Calculated properties

- Pt3RhCu2Al6 [#107], -2% (001) biaxial strain: DFT (r2SCAN) density of states within about 0.4 eV of the Fermi level 0.336 states/eV per atom, energy relative to the unstrained cell 5.403 meV/atom, mean in-plane stress, positive in tension -2.449 GPa